DFT results

Formula; System; Functional; Remark; ΔE‡ relative to the adsorbed reactants [eV]; ΔE_TS (vs. separated reactants) [eV]; Reverse activation energy relative to the adsorbed products [eV]; Overall kinetic barrier (largest E_later − E_earlier over all pairs of states, counting desorption) [eV]
(101) surface of α-cristobalite SiO2 with 4.9 Q³ silanols per nm²; "reaction O-Ta(NMe2)4* + H2O2 → O-Ta(NMe2)3(OOH)* + HNMe2 (co-reactant's ligand exchange; following O-H* + Ta(NMe2)5 → O-Ta(NMe2)4* + HNMe2; the grafted Ta is bonded to one O of the surface), cell area 1.63 nm²"; HSE06-D3(BJ)//r2SCAN+rVV10; "r2SCAN+rVV10 missed its lab check on barriers; a lower path may exist"; 0.47; -0.26; 1.31; 1.16